GeSb2Te4, sheet, +2% uniaxial strain along the shortest lattice vector by DFT-PBEsol (remark: doubtful: the gap is so narrow that the bands may be inverted) → electron band mass 0.10 m₀
Sc2BiSbO8 [Cmmm] by DFT-r2SCAN → electron band mass 0.31 m₀